crystal & case & method & remark & mean internuclear distance r of the bonds taking part in the stretch [angstrom] \\
\hline
α-cristobalite SiO2(101) with 2.4 OSiMe3 and 2.4 OH per nm² & band of the Si-O stretch of OH bonded to Si (mixed with the motion of the slab's own bonds; 2 modes per cell) at the reacting site before the step O-H* + HfCl4 → O-HfCl3* + HCl, 1.6 nm² cell & rev-vdW-DF2 & one of several forms of this termination & 1.636 \\
β-Si$_{3}$N$_{4}$(0001) with surface densities of 6.0 nm⁻² for NH$_{2}$ and 6.0 nm⁻² for NH & band of the N-C stretch of CH2 bonded to C and N (mixed with the C-C stretch of CH3 bonded to C; rock of CH3 bonded to C; the lower in wavenumber of 2 such; one mode per cell) at the reacting site before the step N-Hf(NH2)(NEtMe)2* + NH3 → N-Hf(NH2)2(NEtMe)* + HNEtMe (earlier: Hf(NEtMe)4 binds at N-H and loses NEtMe as HNEtMe, then NH3 replaces the grafted group's NEtMe with NH2, releasing HNEtMe), A$_{cell}$ = 1.5 nm² & rev-vdW-DF2 & - & 1.456 \\